Calculated properties

## Ag2Pd(SO4)2 (010) (P-1, triclinic), O-terminated, with AgSO beneath
r2SCAN results
surface formation energy: 0.45 J/m2

## YbPo (Fm-3m), (100) surface, ending in YbPo over YbPo
r2SCAN+rVV10 results
surface formation energy: 0.50 J/m2

## Zr3C2S (0001) (P63/mmc, hexagonal), terminated by a half-occupied layer of S, with Zr beneath
r2SCAN results
surface formation energy: 1.60 J/m2

## magnesium chromate(VI) (MgCrO4) (C2/m, monoclinic), (010)-oriented surface, terminated by 2 O (out of 6 O), with Mg, Cr, 4 O (out of 6 O) and Mg2Cr2O4 beneath
r2SCAN results
surface formation energy: 0.50 J/m2

## TlAgO2 (10-11) (R-3m, rhombohedral), terminated by a half-occupied layer of Tl, with O beneath
r2SCAN results
surface formation energy: 1.02 J/m2

## FePt2Zn (100) (P4/mmm, tetragonal), terminated by a half-occupied layer of FeZn, with 2 Pt beneath
r2SCAN results
surface formation energy: 2.05 J/m2

## Zr4NbC4 (101) (I4/m, tetragonal), Zr-terminated, with C, Zr and C beneath
r2SCAN results
surface formation energy: 2.31 J/m2

## CsCrP2O7 (P21/c), (100) surface, ending in O over O
r2SCAN+U results
surface formation energy: 0.61 J/m2

## Sc3AuGa5 (P-62m), (10-10) surface, ending in Sc over Ga
r2SCAN results
surface formation energy: 1.30 J/m2

## Sc5Ge3 (10-11) (P63/mcm, hexagonal), terminated by a half-occupied layer of Sc, with Ge, Sc, ScGe, Sc, Ge, 2 Sc and Ge beneath
r2SCAN results
surface formation energy: 1.64 J/m2

## rhombohedral antimony(III) iodide (10-14), terminated by I (out of SbI2), with a half-occupied layer of I, SbI (out of SbI2) and SbI2 beneath
r2SCAN+rVV10 results
surface formation energy: 0.20 J/m2

## hexagonal perovskite rubidium nickel trichloride (21-30), Cl-terminated, with Cl, Rb and Cl beneath
r2SCAN+U results
surface formation energy: 0.19 J/m2

## V8GaC4 (C2/m), (010) surface, ending in V8GaC4 over V8GaC4
r2SCAN results
surface formation energy: 3.16 J/m2

## hexagonal Li3P (P63/mmc), (10-10) surface, ending in half a plane of Li over Li2P
r2SCAN results
surface formation energy: 0.56 J/m2

## V3GeN (Cmcm), (130) surface, ending in Ge over 3 V
r2SCAN results
surface formation energy: 1.40 J/m2

## GdCoSi (103) (P4/nmm, tetragonal), terminated by Gd0.5Si0.5 (out of GdCoSi), with 0.5 Co (out of GdCoSi), GdCo0.5Si (out of GdCoSi), Gd0.5CoSi0.5 (out of GdCoSi) and GdCoSi beneath
r2SCAN results
surface formation energy: 1.35 J/m2

## GeV4Se8 (I-4m2), (001) surface, ending in 4 Se over 2 V
r2SCAN results
surface formation energy: 0.24 J/m2

## LaNiPtGa2 (103) (P4/nmm, tetragonal), NiGa-terminated, with Pt beneath
r2SCAN results
surface formation energy: 1.22 J/m2

## orthorhombic GdTiO3 (100), terminated by 2 O, with Gd beneath
r2SCAN results
surface formation energy: 1.33 J/m2

## AuSn2 (Pbca), (001) surface, ending in Sn over Au
r2SCAN results
surface formation energy: 0.50 J/m2

## La4Pd10In21 (C2/m), (001) surface, ending in half a plane of In over In
r2SCAN results
surface formation energy: 1.01 J/m2

## Cu3Au-type Pt3In (110), terminated by a half-occupied layer of Pt, with PtIn beneath
r2SCAN results
surface formation energy: 1.58 J/m2

## TaFeGe (001) (Pnma, orthorhombic), Fe-terminated, with Ge beneath
r2SCAN results
surface formation energy: 2.22 J/m2

## wurtzite cadmium monosulfide (21-30), CdS-terminated, with CdS beneath
r2SCAN+rVV10 results
surface formation energy: 0.55 J/m2

## Ruddlesden-Popper distrontium stannate (001) (I4/mmm, tetragonal), O-terminated, with Sr beneath
r2SCAN results
surface formation energy: 0.88 J/m2

## Sc2NiGeSi (010) (C2/m, monoclinic), Sc2NiGeSi-terminated, with Sc2NiGeSi beneath
r2SCAN results
surface formation energy: 1.95 J/m2

## TmPtSi (101) (Pnma, orthorhombic), Tm2PtSi-terminated, with Pt beneath
r2SCAN results
surface formation energy: 1.38 J/m2

## ZnPdGaO4 (110) (C2/m, monoclinic), terminated by a half-occupied layer of Pd, with Zn beneath
r2SCAN results
surface formation energy: 0.94 J/m2

## RbCaFe4As4 (101) (P4/mmm, tetragonal), As-terminated, with As and Fe beneath
r2SCAN results
surface formation energy: 0.77 J/m2

## SrAu2O4 (I41/a), (121) surface, ending in half a plane of Au over O
r2SCAN results
surface formation energy: 1.33 J/m2

## Ti8C5 (10-11) (R-3m, rhombohedral), terminated by a half-occupied layer of C, with 4 Ti beneath
r2SCAN results
surface formation energy: 3.13 J/m2

## La3Pd4Ge4 (100) (Immm, orthorhombic), La3Pd4Ge4-terminated, with La3Pd4Ge4 beneath
r2SCAN results
surface formation energy: 1.30 J/m2